Simulation summary

We ran harmonic transition-state theory on optB88-vdW//rev-vdW-DF2 on the reaction Rh(acac)(cod)* → Rh(cod)* + acac* on Rh(111) precovered with 11.4 Al per nm² (1.57 nm² cell, acac: acetylacetonate, cod: 1,5-cyclooctadiene) (remark: the same calculation in rev-vdW-DF2 missed its lab check on clean surfaces' barriers; a bond is so stretched that an adsorbate may be little more than its pieces; the layer has a lower arrangement that the search missed; the search may have missed a lower arrangement of the layer; may be too fast, as any rise to the separated fragments isn't counted) and found that its log10 of the forward rate constant in s⁻¹ at 200 °C is 12.2, its log10 of the forward rate constant in s⁻¹ at 300 °C is 12.3 and its log10 of the forward rate constant in s⁻¹ at 400 °C is 12.4.
When HCOOH* → CHOH* + O* on Ru(0001) precovered with 4.9 C$_2$H$_5$/nm² (supercell area of 1.02 nm²) is calculated with harmonic transition-state theory on r²SCAN+rVV10//rev-vdW-DF2 (remark: the same calculation in rev-vdW-DF2 missed its lab check on clean surfaces' barriers; the layer has a lower arrangement that the search missed; the barrier may be too high, as the path starts above the reactants' lowest state; the search may have missed a lower arrangement of the layer), the log10 of the forward rate constant in s⁻¹ at 200 °C is -0.4, the log10 of the forward rate constant in s⁻¹ at 300 °C is 1.8, the log10 of the forward rate constant in s⁻¹ at 400 °C is 3.3 and the log10 of the probability of reaction per impinging gas molecule at 300 °C, provided the layer does not block it is -7.4.